Simulation summary

LaScGe in I4/mmm by DFT-r2SCAN → dNN(Sc–Ge) 2.92 Å, dNN(La–Ge) 3.24 Å
La2Ni3RhGe4 in P-4m2 by DFT-r2SCAN → formation energy -0.8 eV atom⁻¹
NiIrB in Fdd2 by DFT-r2SCAN → cell volume per atom 11 Å³ per atom
Cs3BiV2O8 in P-3m1 by DFT-HSE06 → theoretical minimum direct band gap 4.77 eV, theoretical band gap with SOC 4.10 eV, theoretical Eg^dir (with SOC) 4.10 eV
LaAuIn4 in Cmcm by DFT-r2SCAN → plasma energy 4.23 eV, rms electron group velocity at EF 6.74 ×10⁵ m/s, resistivity–mean free path product (ρλ) 20.1 ×10⁻¹⁶ Ω m², lowest Drude plasma frequency 3.79 eV, maximum Drude plasma frequency 4.50 eV, ρ0λ along the best axis 18.3 ×10⁻¹⁶ Ω m²
Li3GdP2 in P-3m1 by r²SCAN shifted to the HSE06 gap → real part of the refractive index at 589 nm with the electric field perpendicular to c 4.06, refractive index along the c axis at 589 nm 3.71
ZnAlSn2As4 in I-42m by r²SCAN+rVV10 → As 4s PDOS per atom integrated over occupied states 1.6, occupied As 4s band centre relative to EF -12.19 eV, As 4p PDOS per atom integrated over occupied states 3.9, occupied As 4p band centre relative to EF -4.21 eV
TiMnRuGe in I-4m2 by DFT-r2SCAN → perceptual lightness L* 77, colour parameter a* 0.00, CIE b* -1, C*ab 1
HfTiGe2Sb2 in P4mm by DFT-r2SCAN → Ge 4p PDOS per atom integrated over occupied states 2.8, occupied Ge 4p band centre relative to EF -3.38 eV, Sb 5s PDOS per atom integrated over occupied states 1.6, occupied Sb 5s band centre relative to EF -9.31 eV, Sb 5p PDOS per atom integrated over occupied states 3.4, occupied Sb 5p band centre relative to EF -2.93 eV
Sr3CaMn2FeO10 in I4mm by r²SCAN+U → mean net atomic charge of Sr from Bader analysis 1.61 e, mean net atomic charge of Ca from Bader analysis 1.60 e, mean net atomic charge of Mn from Bader analysis 2.00 e, mean net atomic charge of Fe from Bader analysis 1.97 e, mean net atomic charge of O from Bader analysis -1.24 e
AgIn2Ga2 in P4/mbm by DFT-r2SCAN → average atomic basin volume of silver from Bader analysis 22.1 Å³, average atomic basin volume of indium from Bader analysis 23.6 Å³, average atomic basin volume of gallium from Bader analysis 18.8 Å³
Fe2Ni in C2/m by DFT-r2SCAN → Ni-site Vzz -2.71 ×10²¹ V/m², asymmetry parameter η of the Ni EFG tensor 0.29, Ni quadrupolar coupling magnitude 10.6 MHz, highest pure quadrupole resonance frequency of nickel 5.38 MHz